LC-ωPBE-D3(BJ)/SMD//B3LYP-D4 run on Mo–N bond cleavage in MoO2(OH)-NHMoO2OH (a cluster model of an oxidized molybdenum nitride surface) by HF2⁻ in aqueous solution, explicit solvation by 3 further H2O, 1 mol dm⁻³ etchant, mechanism in which the metal first coordinates the new ligand (remark: this method missed its lab check; the change with temperature is unreliable; another path, with a much lower barrier, may be taken instead; the metal has fewer neighbors than in many solids, so may react far more easily than its film; the metal may hold too few waters; ωB97M-V's barriers on metals are below measured ones; forms with a further bridge, which can be much lower, were left out) finished: log10 of the Eyring rate per bond in s⁻¹ (80 °C, 1 mol/L of etchant) = 9.1
PBE0-D3(BJ)/SMD//B3LYP-D4 run on cleavage of the Si–O bond in Si(OH)3-OH by aqueous HF2⁻, extra explicit waters: 6, etchant: 1 M, mechanism: associative (remark: this method missed its lab check; the change with temperature is unreliable) finished: log10 of the Eyring rate per bond in s⁻¹ (80 °C, 1 mol/L of etchant) = 3.7
r²SCAN-D4/SMD//B3LYP-D4 run on cleavage of the Ti–O bond by aqueous OH⁻ in the Ti(OH)3-OTi(OH)3 cluster model of TiO2, hydrolysis in 1 M etchant with 4 extra explicit solvent waters (remark: this method missed its lab check; the change with temperature is unreliable; the metal has fewer neighbors than in many solids, so may react far more easily than its film; the metal may hold too few waters; ωB97M-V's barriers on metals are below measured ones; forms with a further bridge, which can be much lower, were left out) finished: log10 of the Eyring rate per bond in s⁻¹ (80 °C, 1 mol/L of etchant) = 6.6
ωB97M-V/C-PCM//B3LYP-D4 run on cleavage of the In–N bond by aqueous OH⁻ in the In(OH)F(H2O)-NHIn(OH)2(H2O) cluster model of InN, hydrolysis in 1 M etchant with 3 extra explicit solvent waters (remark: this method missed its lab check; the change with temperature is unreliable; the metal has fewer neighbors than in many solids, so may react far more easily than its film; the metal may hold too few waters; ωB97M-V's barriers on metals are below measured ones; forms with a further bridge, which can be much lower, were left out) finished: log10 of the Eyring rate per bond in s⁻¹ (80 °C, 1 mol/L of etchant) = 3.0